orthorhombic rubidium metaphosphate (RbPO₃) in Immm, (031)-oriented surface
functional: DFT-r2SCAN
E_surf: 0.2 J/m²

tetragonal NbV₂Si in P4₂/mmc, (102)-oriented surface
functional: DFT-r2SCAN
E_surf: 2.2 J/m²

cubic Mn₃Co₄Al in Im3̄m, (110)-oriented surface
functional: DFT-r2SCAN
E_surf: 2.4 J/m²

orthorhombic WFe₅P₃ in Amm2, (131)-oriented surface
functional: DFT-r2SCAN
E_surf: 1.2 J/m²

rhombohedral CsZr₃F₁₃ in R3̄m, (022̄1)-oriented surface
functional: r2SCAN+rVV10
remark: perhaps lowered by a distortion
E_surf: 0.4 J/m²

GeTcO4 in I41md, (301) surface
functional: DFT-r2SCAN
remark: may be polar
E_surf: 1.4 J/m²

orthorhombic NiZnP₂ in Cmcm, (041)-oriented surface, no spin
functional: DFT-r2SCAN
E_surf: 0.6 J/m²

monoclinic Zr₅P₁₀O₂₈F₁₄ in C2/m, (100)-oriented surface
functional: r2SCAN+rVV10
E_surf: 0.1 J/m²